reaction Ru(cymene)(chd)* → Ru(cymene)* + chd* on Ru(10-15) precovered with 11.8 H per nm², 1.69 nm² cell, chd: 1,3-cyclohexadiene, cymene: p-cymene by harmonic transition-state theory on rev-vdW-DF2 (remark: this method missed its lab check on clean surfaces' barriers; an adsorbate's ring lies on the surface, and has nearly left its metal; an adsorbed state may be short-lived; it may split as it lands; the barrier may be far too high, as the path may not begin at the reactant's lowest pose; may be too fast, as any rise to the separated fragments isn't counted) => log10 of the forward rate constant in s⁻¹ (200 °C) 10.1, log10 of the forward rate constant in s⁻¹ (300 °C) 10.7, log10 of the forward rate constant in s⁻¹ (400 °C) 11.1
reaction Rh(EtCp)(cod)* → Rh(cyclo[CCH2CH2CHCHCH2CH2CH])(EtCp)* + H* on Rh(211), cod: 1,5-cyclooctadiene by harmonic transition-state theory on r2SCAN+rVV10//rev-vdW-DF2 (remark: the same calculation in rev-vdW-DF2 missed its lab check on barriers; an adsorbate's ring lies on the surface, and has nearly left its metal; the slab's lower magnetic state isn't used) => log10 of the forward rate constant in s⁻¹ (200 °C) 9.1, log10 of the forward rate constant in s⁻¹ (300 °C) 9.8, log10 of the forward rate constant in s⁻¹ (400 °C) 10.3, log10 of the backward rate constant in s⁻¹ (300 °C, per site at unit coverages) 4.7
reaction Al(CH3CH(CH2)CH3)3* → Al(CH3CH(CH2)CH3)2* + CH3CH(CH2)CH3* on Al-terminated θ-CuAl2(001) precovered with 1.6 dmap per nm², 1.83 nm² cell, dmap: 1-dimethylamino-2-propoxide by harmonic transition-state theory on r2SCAN+rVV10//rev-vdW-DF2 (remark: the same calculation in rev-vdW-DF2 missed its lab check on clean surfaces' barriers; the layer rearranges into a higher form than its reference, and a lower one may exist; an adsorbed state may be short-lived; it may split as it lands; the surface itself rearranges; may be too fast, as any rise to the separated fragments isn't counted) => log10 of the forward rate constant in s⁻¹ (200 °C) 7.4, log10 of the forward rate constant in s⁻¹ (300 °C) 8.1, log10 of the forward rate constant in s⁻¹ (400 °C) 8.6
SiH2F* → SiH2* + F* on Co/Si-terminated CoSi2(110) by harmonic transition-state theory on rev-vdW-DF2 (remark: this method missed its lab check on barriers) => log10 of the forward rate constant in s⁻¹ (200 °C) 4.7, log10 of the forward rate constant in s⁻¹ (300 °C) 6.1, log10 of the forward rate constant in s⁻¹ (400 °C) 7.1, log10 of the backward rate constant in s⁻¹ (300 °C, per site at unit coverages) 7.7
reaction HfCpCl* → HfCl* + (Cp)* on Hf/N-terminated HfN(100) by harmonic transition-state theory on RPBE//rev-vdW-DF2 (remark: only an estimate, as no saddle converged) => log10 of the forward rate constant in s⁻¹ (200 °C) -5.5, log10 of the forward rate constant in s⁻¹ (300 °C) -2.1, log10 of the forward rate constant in s⁻¹ (400 °C) 0.3, log10 of the backward rate constant in s⁻¹ (300 °C, per site at unit coverages) 9.1
surface reaction Al(N(CH3)2)Cl2(ads) → Al(N(CH3)2)Cl(ads) + Cl(ads) on aluminum-terminated NiAl(100) by harmonic transition-state theory on r2SCAN+rVV10//rev-vdW-DF2 (remark: the same calculation in rev-vdW-DF2 missed its lab check on barriers) => log10 of the forward rate constant in s⁻¹ (200 °C) 9.7, log10 of the forward rate constant in s⁻¹ (300 °C) 10.2, log10 of the forward rate constant in s⁻¹ (400 °C) 10.6, log10 of the backward rate constant in s⁻¹ (300 °C, per site at unit coverages) 8.5, log10 of the reaction probability per collision from the gas (300 °C) 0.0
reaction Ir(acac)(CO)2* + O* → Ir(acac)(CO)* + CO2* on Ir(111) precovered with 7.4 O per nm², 1.61 nm² cell, acac: acetylacetonate by harmonic transition-state theory on optB88-vdW//rev-vdW-DF2 (remark: the same calculation in rev-vdW-DF2 missed its lab check on clean surfaces' barriers; the barrier may be too low, as DFT didn't follow the whole path; may be too fast, as any rise to the separated fragments isn't counted) => log10 of the forward rate constant in s⁻¹ (200 °C, per site at unit coverages) -2.6, log10 of the forward rate constant in s⁻¹ (300 °C, per site at unit coverages) 0.4, log10 of the forward rate constant in s⁻¹ (400 °C, per site at unit coverages) 2.6
splitting of CH2NH2* into CH2* and NH2* on the scandium/silicon-terminated (010) face of ScSi (c the shortest axis, b the longest) by harmonic transition-state theory on RPBE//rev-vdW-DF2 => log10 of the forward rate constant in s⁻¹ (200 °C) 2.2, log10 of the forward rate constant in s⁻¹ (300 °C) 4.2, log10 of the forward rate constant in s⁻¹ (400 °C) 5.7, log10 of the backward rate constant in s⁻¹ (300 °C, per site at unit coverages) -1.0